{"formula": "orthorhombic Ir₂PdMg₃", "sg": "Cmmm", "xc": "hybrid DFT (HSE06)", "remark": "without LO-TO splitting", "highest-frequency Γ mode without LO–TO splitting [cm^-1]": 328}